compound	symmetry	case	method	remark	result
zinc-blende boron phosphide	-	Rh incorporated on the B sublattice	r²SCAN	the spin is unsure	unpaired electrons (charge +2) 0.0; unpaired electrons (charge +1) 1; unpaired electrons (charge 0) 0.0; unpaired electrons (charge -1) 1; local moment on the Rh atom (charge +1, in its PAW sphere) 0.29 μB; local moment on the Rh atom (charge -1, in its PAW sphere) 0.26 μB
bare β-Si3N4 (10-10) surface	-	Si atom (bonded to 3 C and Cl) of intact adsorbed SiMe3Cl, coverage 0.76 per nm²	HSE06 ΔSCF on r2SCAN+rVV10 geometries	not checked against measurements; at best metastable, as a reacted form is lower	core-level Si 2p3/2 binding-energy shift (relative to Si bonded to 3 C and Cl in gaseous SiMe3Cl) 0.90 eV
In2O3 (amorphous)	-	O atom (bonded to 3 In at 2.05 to 2.12 Å), defect-free, quenched sample 6	r2SCAN with semicore states	such values missed their lab check; a learned potential made the glass	quadrupole coupling C_Q of ¹⁷O 4.06 MHz
diamond cubic Si	Fd-3m	S on Si's site next to interstitial O, net spin 0 μB at charge +2 and 1 μB at charge +1	r²SCAN	such energies were too low in their lab check	vertical emission energy if radiative (electron capture at charge +2) 0.48 eV; vertical photoionization energy (electron release from charge +1) 0.77 eV; vertical photoionization energy (hole release from charge +2) 0.29 eV
amorphous gallium zinc oxide (Ga:Zn = 2:1 in atomic ratio) with interstitial oxygen	-	mean over sites	HSE06 + transition-state theory with r2SCAN prefactors	a learned potential made the glass; not checked against measurements; a lower hop is often missed	log10 of the lowest-barrier hop's rate per second (charge -2, the spare oxide ion moves on, at 100 °C) 0.1; log10 of the lowest-barrier hop's rate per second (charge -2, the spare oxide ion moves on, at 250 °C) 3.9; log10 of the lowest-barrier hop's rate per second (charge -2, the spare oxide ion moves on, at 400 °C) 6.0
A-type lanthanum oxide	-	Zr incorporated on the La sublattice paired with N incorporated on the O sublattice, charge +1, spin 1/2, on the O site with 6 La at a mean 2.73 Å, about C1 symmetry, nucleus: La with 7 O at 2.35 to 2.79 Å, 4.85 Å from the atom with the most spin	DD-PBE0 on HSE06 geometries	this charge is never the stable one	net spin on the atom (in its Voronoi cell) 0.002 electrons
the aqueous cleavage of the Si-Ge bond of SiH2(OH)-GeH3 (a cluster model of SiGe) by water (helped by H3PO4)	-	3 further explicit waters, etchant at 1 mol/L, direct path with no adduct	ωB97M-V/C-PCM//B3LYP-D4	this method missed its lab check; in ωB97M-V/SMD it lies below a neighboring minimum, so is no barrier from that side	Gibbs energy of the second transition state relative to the separated reactants (H transfer, 25 °C) 65.1 kJ/mol
near-interfacial V_O defect containing 2 added H atoms, m-HfO2(001) on a-SiO2	-	0.2 Å into the monoclinic HfO2 from interface 1	TASK	one site in one model; one charge is only metastable; the passivant doesn't stay bonded at the defect; the defect moves or rebonds away from this site; a nearby site is lower; a lower state of another sort isn't counted; the same calculation in HSE06 missed its lab check	transition level above valence band of monoclinic HfO2 (+4/+3) 6.44 eV
the product complex of the gas-phase protolysis ScH2Br + H2 → ScH3 + HBr	-	singlet	PW6B95-D3(BJ)//ωB97X-D3(BJ)	not checked against measurements	enthalpy at 298 K relative to the separated reactants 183.4 kJ/mol
orthorhombic Hf0.5Zr0.5O2(100) on amorphous SiO2	-	Si atom (bonded to 1 H at 1.57 Å, 2 O at 1.61 to 1.67 Å and 1 Zr at 2.83 Å; bonded to the added H; 0.2 Å into the amorphous SiO2 from the interface) at an O vacancy with added H (charge -1; 0.3 Å into the amorphous SiO2 from the interface) in a stack	r2SCAN ΔSCF on HSE06 geometries	atoms' shifts narrowly missed their lab check; one small model of the interface; the alloy is an ordered stand-in; atoms move off their sites; the frozen core made Si's shifts 12% too large in test molecules	core-level Si 2p binding-energy shift (relative to the mean line inside the amorphous SiO2 without the defect) -2.42 eV
combined attack of HF and H3O⁺ on a Ge(SiH3)3-OH cluster representing SiGe with Ge–O bond rupture in aqueous medium	-	3 further explicit waters, etchant at 1 mol/L, its parts already together, associative path	ωB97M-V/SMD//B3LYP-D4	this method missed its lab check; rough, as its top isn't a saddle	Gibbs energy barrier at 25 °C (largest rise from the reactants or any minimum reached first) 27.6 kJ/mol; log10 of the Eyring rate per bond in s⁻¹ (25 °C, 1 mol/L of preassociated etchant) 7.9
cobalt disilicide	Fm-3m	single additional B atom, having taken the site of one Co, which it pushed off	PBEsol + defect scattering theory	not checked against measurements; less reliable, as a host atom has left its site; probably only metastable against splitting into two defects	residual resistivity in the dilute limit 17.5 μΩ cm per at.%